According to PBEsol on rescaled r2SCAN geometries, the C-O interstitial pair in Al1 Ru1 (Pm-3m, No. 221) (CsCl structure type, 108 lattice sites, pair separation 4.21 Å, no common host nearest neighbours, C with 2 Al and 4 Ru nearest neighbours, O with 2 Al and 2 Ru) (remark: not checked against measurements) has a binding energy (positive if they attract) of -0.017 eV. At the PBE0-D3(BJ)/SMD//B3LYP-D4 level, the Ge-Ge bond scission of the Ge model cluster Ge(GeH3)2(OH)-GeH3 by F⁻ in the presence of NH4⁺ in water (3 additional explicit water molecules, 1 M preassociated etchant, direct pathway without adduct formation) (remark: this method missed its lab check; ωB97M-V's barriers for Ge and SiGe are far above those from measured etch rates) shows a Gibbs energy barrier at 25 °C (largest rise from the reactants or any minimum reached first) of 127.1 kJ/mol and a log10 of the Eyring rate per bond in s⁻¹ (25 °C, 1 mol/L of preassociated etchant) of -9.5. According to optB88-vdW on rev-vdW-DF2 geometries, an ordered monolayer of the phosphonic acid C11H26NO3P (R-PO(OH)2 → RPO3H* + ½ H2, R = 11-aminoundecyl) on pristine Mo(110) (Γ = 3.58 molecules nm⁻², 1/cell) (remark: not checked against measurements; noisy by about 0.05 eV) has a work function of the uncoated surface of 4.85 eV. According to PW6B95-D3(BJ)//ωB97X-D3(BJ), the precursor complex in the gas-phase ligand metathesis of WOF4 with Al(C2H5)3 giving WO(C2H5)F3 and Al(C2H5)2F (S = 0) (remark: not checked against measurements) has an enthalpy at 298 K relative to the separated reactants of -43.3 kJ/mol. According to LAK on r2SCAN geometries, a Ga atom (bonded to 5 O at 1.87 to 2.08 Å) in amorphous In-Ga-Zn oxide (In:Ga:Zn = 1:2:1) (defect-free, quenched sample 7) (remark: such values missed their lab check; a learned potential made the glass) has a quadrupole coupling C_Q of ⁷¹Ga of -19.7 MHz. At the optB88-vdW on rev-vdW-DF2 geometries level, an ordered monolayer of the amine C10H6F17N (R-NH2 → RNH2*, R = 1H,1H,2H,2H-perfluorodecyl) on adsorbate-free rutile-type GeO2(110) (remark: not checked against measurements; sensitive to the slab's thickness; a small difference, which magnifies errors) shows a reaction energy per added molecule (on going from 2.24 to 2.80 per nm², negative if favourable) of -3.0 eV and a reaction energy per added molecule (on going from 2.80 to 3.74 per nm², negative if favourable) of -1.7 eV. At the binary-encounter-Bethe (BEB) theory on G0W0 levels//ωB97X-D3(BJ) level, gaseous LaO (name: lanthanum monoxide) (remark: not checked against measurements) shows a total electron-impact ionization cross section at 8 eV of 1.51 Å², a total electron-impact ionization cross section at 10 eV of 2.45 Å², a total electron-impact ionization cross section at 12 eV of 3.65 Å², a total electron-impact ionization cross section at 15 eV of 5.04 Å², a total electron-impact ionization cross section at 20 eV of 6.49 Å² and a total electron-impact ionization cross section at 30 eV of 7.97 Å². At the transition-state theory on HSE06-D3(BJ)//r2SCAN+rVV10 level, the reaction Y-O-H* + SiH3(NiPr2) → Y-O-SiH3* + HNiPr2 (next cycle's ligand exchange; following O-H* + YCp3 → O-Y(C5H5)2* + CpH and then O-Y(C5H5)2* + H2O → O-Y(C5H5)(OH)* + CpH and then O-Y(C5H5)(OH)* + H2O → O-Y(OH)2* + CpH; the grafted Y is bonded to three O and one OH of the surface) on α-cristobalite SiO2(101) surface with 4.9 single silanol groups/nm² (1.63 nm² supercell) (remark: r2SCAN+rVV10 missed its lab check on barriers; a barrierless path may exist; a surface group had already gained or lost an atom, unlike in the equation; the reference surface relaxed to a lower form; the starting fragment isn't quite the equation's) shows a log10 of the rate constant of crossing the barrier in s⁻¹ (from the adsorbed state, 100 °C) of 7.0, a log10 of the rate constant of crossing the barrier in s⁻¹ (from the adsorbed state, 200 °C) of 8.3, a log10 of the rate constant of crossing the barrier in s⁻¹ (from the adsorbed state, 300 °C) of 9.1 and a log10 of the rate constant of crossing the barrier in s⁻¹ (from the adsorbed state, 400 °C) of 9.7. According to PBEsol on r2SCAN geometries, a single interstitial Ta atom in a-Ni50Ta50 (starting positions at the largest voids, after relaxation, mean over sites) (remark: not checked against measurements; a learned potential made the glass) has a solution energy (against bulk Ta) of 1.19 eV. According to transition-state theory on r2SCAN+rVV10, the reaction N2H4(g) → NH2* + NH2* (dissociative adsorption; NH2 goes to the N atom and NH2 to the In atom) at two bonded surface atoms (bare In and bare N) on clean InN (10-10) (1.61 nm² surface cell) (remark: this method missed its lab check on barriers; a higher saddle may lie on the way) has a log10 of the rate of crossing the barrier in s⁻¹ (from the gas at 1 Torr, per free site, 550 °C) of -4.6, a log10 of the rate of crossing the barrier in s⁻¹ (from the gas at 1 Torr, per free site, 700 °C) of -3.2, a log10 of the rate constant of crossing the barrier in s⁻¹ (from the adsorbed state, 400 °C) of -8.5, a log10 of the rate constant of crossing the barrier in s⁻¹ (from the adsorbed state, 550 °C) of -3.9 and a log10 of the rate constant of crossing the barrier in s⁻¹ (from the adsorbed state, 700 °C) of -0.7. At the DFT (PBEsol) level, ZrO2:(V,N) in the polar Pca2₁ phase, 6.25% cation-site V and 3.12% anion-site N (cell relaxed to zero stress, single Zr30V2O62N2 SQS, all units switched together through Pbcm, oxygen penetrating the cation planes) (remark: not checked against measurements) shows a switching barrier of 122.4 meV per formula unit, an energy of the reversed state relative to the start, with the dopants left in place of 0.3 meV per formula unit and a spontaneous polarization (half the charge switched along c) of 71.3 μC/cm². At the DFT (PBEsol) level, Ti migration along the Σ5 (310)[001] symmetric tilt grain boundary in fcc Rh (remark: the same calculation in r2SCAN missed its lab check; may depend on the cell's width) shows an activation energy including any defect formation (along [001]) of 1.56 eV, an activation energy including any defect formation (along [1-30]) of 1.60 eV, an activation energy in the easiest direction minus the bulk's of -2.51 eV and an activation energy in the easiest direction minus the bulk's, plus the segregation energy of -2.68 eV. At the PBE0-D3(BJ)//ωB97X-D3(BJ) level, the gas-phase dissociation V(NHMe)4 → V(NHMe)3 + NHMe (remark: not checked against measurements) shows a bond dissociation energy at 0 K of 3.06 eV. According to DFT (r2SCAN), a Ga atom (bonded to 4 O; 3.19 Å from the defect) at an O vacancy holding two H (charge +2; as one H on metal and a hydroxyl; the missing O was bonded to 1 Ga and 3 Zn; nearest metals Ga at 1.7 Å, Zn at 2.1 Å, Zn at 2.3 Å, Zn at 2.9 Å and Ga at 3.4 Å) in amorphous Ga-Zn oxide (Ga:Zn = 1:2) (remark: such values missed their lab check; a learned potential made the glass; the sign means little, as η is near 1) has a quadrupole coupling C_Q of ⁷¹Ga of -11.0 MHz and a field-gradient asymmetry η of 0.94. According to harmonic transition-state theory on rev-vdW-DF2, the reaction Co(tmeda)Cl2* → CoCl2* + tmeda* on Si-terminated CoSi2(111) precovered with 5.4 CH3 per nm² (1.49 nm² cell, tmeda: tetramethylethylenediamine) (remark: this method missed its lab check on clean surfaces' barriers; the surface itself rearranges; any barrier to entering the layer is left out; DFT didn't follow the whole path; may be too fast, as any rise to the separated fragments isn't counted) has a log10 of the reaction probability per collision from the gas (300 °C, if the layer doesn't block it) of 0.0. At the r2SCAN ΔSCF level, a S–N defect pair (S_{C}–N_{i}) in 4H-SiC (4H polytype, charge +1, on the C site with 4 Si at 1.88 to 1.90 Å, atom: S with 4 Si at 2.14 to 2.19 Å and 1 N at 2.64 Å, part of the defect) (remark: such values missed their lab check, which had only other elements) shows a core-level S 2p binding-energy shift (relative to S on C's site at charge +2) of -0.63 eV, an initial-state part of the S 2p shift (relative to S on C's site at charge +2) of -0.64 eV and a final-state (screening) part of the S 2p shift (relative to S on C's site at charge +2) of 0.01 eV. According to harmonic transition-state theory on RPBE//rev-vdW-DF2, the Ir(211) surface step *Ir(acac)2 + *H → *Ir(acac) + *Hacac (Hacac: acetylacetone (enol), acac: acetylacetonate) (remark: the saddle is only one stage's, and another may be higher; the barrier may be far too high, as the path may not begin at the reactant's lowest pose; DFT didn't follow the whole path) has a log10 of the forward rate constant in s⁻¹ (200 °C, per site at unit coverages) of -3.9, a log10 of the forward rate constant in s⁻¹ (300 °C, per site at unit coverages) of -0.9, a log10 of the forward rate constant in s⁻¹ (400 °C, per site at unit coverages) of 1.2 and a log10 of the backward rate constant in s⁻¹ (300 °C, per site at unit coverages) of -0.8. According to optB86b-vdW, a bilayer of GaSe-type Ga2SeTe (Se-Ga-Ga-Te from the bottom) on SnSe2 in AbC BaaB stacking (stacking written from the bottom layer up, anion sites capitalized, lattice mismatch fully accommodated by strain) (remark: not checked against measurements; rough, as the gap is nearly or fully closed; sensitive to the choice of valence shells) has an energy relative to AbC AccA stacking of 0.05 meV per unit cell and an interlayer spacing between the facing atomic planes of 3.048 Å. According to DFT (r2SCAN), polar orthorhombic (Pca21) Hf0.5Zr0.5O2 with S on 1.56% of the anion sites (stress-free, one quasi-random Hf16Zr16O63S cell, uniform polarization reversal with the polar and spacer layers swapping roles) (remark: not checked against measurements; another path to the same state is lower) has a switching barrier of 62.8 meV per formula unit. According to RPBE, Al-site W at the commensurate RuAl(110)/TiN(111) heterointerface, Ti-terminated on the TiN side (one solute per 1.64 nm² of interface, lattice-matched at 13:21 surface cells with a 11.3° twist, mismatch strain of 1.7% and -1.2% taken up by TiN) (remark: not checked against measurements; an idealized interface, with no sites tried inside the TiN) has a segregation energy from a substitutional site in bulk RuAl (negative if bound) (most stable site) of 0.10 eV. At the r2SCAN+rVV10 level, anatase-phase TiO2 in which 3 Sb and 1 Li replace Ti atoms in a cell of 16 formula units (space group C2, fully optimized lattice, most stable atomic arrangement found) (remark: not checked against measurements) shows a largest displacement of O from its ideal site of 0.20 Å. According to optB86b-vdW on r2SCAN geometries, vacancy-assisted In migration in Mo1 P1 (P-6m2, No. 187) (substituting for P, as a complex with a vacant P site) (remark: the same calculation in r2SCAN missed its lab check) has an activation energy of diffusion at a fixed vacancy concentration of 1.85 eV. At the HSE06 on r2SCAN+rVV10 geometries level, polar orthorhombic (Pca21) ZrO2 with Ba on 6.25% of the cation sites and compensating vacancies on 3.12% of the O sites (clamped to the polar phase's (001) plane at +2% biaxial strain, in its own lowest orientation, one quasi-random Zr30Ba2O62 cell) (remark: not checked against measurements) shows a highest filled level relative to the polar Pca21 film's (aligned at the anions) of -0.03 eV and a lowest empty level relative to the polar Pca21 film's (aligned at the anions) of 0.08 eV. At the r2SCAN on HSE06 geometries level, an Au–In defect pair (AuSi–InSi) in Si (charge +1, spin 1/2, about Cs symmetry, nucleus: Si with 3 Si at 2.33 to 2.35 Å and 1 In at 2.54 Å, 6.27 Å from the atom with the most spin) (remark: the isotropic part lacks core polarization) shows an isotropic ²⁹Si hyperfine coupling a of -16.7 MHz and an axial ²⁹Si hyperfine coupling b (A∥ = a + 2b) of -7.00 MHz. At the DFT (r2SCAN) level, Al1 Lu2 Ni2 (Immm, No. 71) (remark: not checked against measurements) shows a ballistic conductance per area (across the (111) plane) of 0.601 ×10¹⁵ S/m² and a ballistic conductance per area (mean over all planes) of 0.554 ×10¹⁵ S/m². According to HSE06 on r2SCAN geometries, an O atom (bonded to 1 In and 2 Zn; to 1 In and 3 Zn without the defect; 3.24 Å from the defect) at an O vacancy (charge 0; the missing O was bonded to 3 In and 1 Zn; nearest metals In at 2.2 Å, In at 2.3 Å, Zn at 2.4 Å, Zn at 3.2 Å and Zn at 3.2 Å) in amorphous In-Ga-Zn-O (In:Ga:Zn = 2:1:3) (remark: such values missed their lab check; a learned potential made the glass; it may ionize in a larger cell; includes a lasting rearrangement of the glass) has a quadrupole coupling C_Q of ¹⁷O of -2.09 MHz. At the r2SCAN+rVV10 level, one Kr atom in amorphous SnO2 (at one cell's lowest site, centred 2.28 Å from the nearest atom of the undisturbed glass, closest contact Kr to O 2.65 Å, at rest) (remark: a learned potential made the glass) shows a Bader charge of Kr of 0.02 e, a largest displacement of an atom of the glass of 0.58 Å and a strain energy of the glass of 0.65 eV. According to r2SCAN ΔSCF on r2SCAN+rVV10 geometries, a surface O atom (bonded to 4 La; 1.3 Å below the adsorbate-free surface's top heavy atom; one of 2 alike) beside reacted Si2Cl6 (split into Cl4Si2 (on La and O) and 2 × Cl (on La)) on bare hexagonal La2O3(0001) (coverage 0.83 per nm²) (remark: its lab check passed, but had no case like this; the substrate's O line converged slowly; other products may be lower) has an initial-state part of the O 1s shift (relative to the substrate's own line) of -0.36 eV. At the DFT (r2SCAN) level, HfO2:Ti (Pca2₁, Ti on 6.25% of cation sites) (ε = 0% (biaxial), (001) film, Hf30Ti2O64 SQS supercell, uniform P reversal, oxygen moving across the cation planes via a Pbcm structure) (remark: not checked against measurements) shows a switching barrier of 169.5 meV per formula unit, an energy of the reversed state relative to the start, with the dopants left in place of 0.1 meV per formula unit and a spontaneous polarization (half the charge switched along c) of 70.8 μC/cm². At the r2SCAN with HSE06 band edges level, Ce on Y's site in YAG (Y3Al5O12) (Ia-3d) (remark: less sure for a partly filled d or f shell; the carriers may be the host's own; a charge may not be stable; the host's gap may be too narrow; not checked against measurements) shows a transition level above valence band (0/-1) of 6.08 eV and a transition level below conduction band (0/-1) of 0.17 eV. At the DFT (r2SCAN) level, an O atom (bonded to 5 In; to 4 In without the defect; 3.93 Å from the defect) at interstitial H (charge +1; as a hydroxyl; nearest metals In at 2.5 Å, In at 2.6 Å, Ga at 2.6 Å, In at 3.0 Å and In at 3.3 Å) in amorphous ternary oxide containing indium and gallium in a mole ratio of 2 to 1 (remark: such values missed their lab check; a learned potential made the glass) shows a quadrupole coupling C_Q of ¹⁷O of 2.96 MHz and a field-gradient asymmetry η of 0.26. At the RPBE on rescaled rev-vdW-DF2 geometries level, Ni in place of one Sc atom 4.8 Å below the Sc-terminated ScSi(010) surface (axes c < a < b) (remark: the same calculation in rev-vdW-DF2 missed its lab check on pure metals) shows a substitution energy (Ni taken from ferromagnetic solid Ni, Sc returned to solid Sc) of 2.12 eV.